Simulation summary

crystal & space group & theory & result \\
\hline
BaAuAl3 & Cmcm & r2SCAN & elastic constant (C11) 96.3 GPa; elastic constant (C12) 57.4 GPa; elastic constant (C13) 53.1 GPa; elastic constant (C22) 99.1 GPa; elastic constant (C23) 39.1 GPa; elastic constant (C33) 95.7 GPa \\
TbZn$_{2}$ & Imma & r2SCAN & shear modulus 41.4 GPa; Young's modulus 104 GPa; Poisson ratio 0.26; density 8.12 g/cm³; hydrostatic bulk modulus 71.4 GPa; universal anisotropy index 0.33 \\
ordered Sr$_{0.75}$Ca$_{0.25}$TiO$_{3}$ & C2 & r2SCAN & volume 12 Å³/atom \\
Y$_{5}$SiBi$_{4}$ & I4/m & r²SCAN+rVV10 & plasma frequency 2.98 eV; rms Fermi velocity 6.34 ×10⁵ m/s; resistivity times mean free path 36.9 ×10⁻¹⁶ Ω m²; lowest plasma frequency 2.97 eV; highest plasma frequency 3.00 eV; resistivity times mean free path along best axis 36.5 ×10⁻¹⁶ Ω m² \\
MgMnCr$_{2}$Se$_{6}$ & R3 & r2SCAN & mean Bader basin volume (Mg) 5.9 Å³; mean Bader basin volume (Mn) 10.6 Å³; mean Bader basin volume (Cr) 10.9 Å³; mean Bader basin volume (Se) 28.0 Å³ \\
RbSrNbSe$_{4}$ & P2$_{1}$/m & r²SCAN with spin–orbit coupling & r2SCAN gap with the coupling 1.90 eV \\
Ba$_{2}$Sr$_{3}$Zn$_{2}$ & Cmmm & r2SCAN & resistivity times mean free path along worst axis 41.4 ×10⁻¹⁶ Ω m² \\
RaSrAl$_{4}$O$_{8}$ & Imm2 & r2SCAN & mean Bader charge (Ra) 1.67 e; mean Bader charge (Sr) 1.65 e; mean Bader charge (Al) 2.56 e; mean Bader charge (O) -1.69 e \\
C$_{15}$H$_{12}$Br$_{2}$O & Cc & r²SCAN+rVV10 & elastic constant (C11) 17.8 GPa; elastic constant (C12) 9.4 GPa; elastic constant (C13) 9.8 GPa; elastic constant (C22) 16.6 GPa; elastic constant (C23) 6.3 GPa; elastic constant (C33) 17.9 GPa \\
Y(TeO$_{3}$)Br & Pnma & r2SCAN & energy of formation -2.2 eV/atom \\
Ti$_{6}$Pt$_{5}$Zn & C2/m & r2SCAN & net moment 0.0 μB/atom \\
KEuFeH$_{6}$ & F-43m & r2SCAN & quadrupole coupling size (H) 0.058 MHz; highest NQR line (H) 0.046 MHz \\
Y3WB7 & Cmcm & r2SCAN & states at Fermi level with spin-orbit coupling 0.13 per eV per atom; cohesive energy with spin-orbit coupling 6.38 eV/atom \\
Y$_{3}$CrB$_{7}$ & Cmcm & r2SCAN & largest spin moment within a sphere 1.63 μB \\
La$_{6}$Fe$_{2}$Au & Immm & r2SCAN & volume 29 Å³/atom \\
Ca$_{3}$OTe$_{2}$ & C2/c & r²SCAN+rVV10 & mean Bader charge (Ca) 1.49 e; mean Bader charge (O) -1.50 e; mean Bader charge (Te) -1.49 e \\